At the r2SCAN+rVV10 level, TiO2(101) (anatase, initially bare) after HBr adsorption to a surface coverage of 5.2 per square nanometer (1.16 nm² supercell) (remark: from a provisional projection) shows a mean Br-Ti ICOHP for added Br bonded to 1 Ti of -3.81 eV and a mean Br-Ti bond order (ICOBI) for added Br bonded to 1 Ti of 0.88.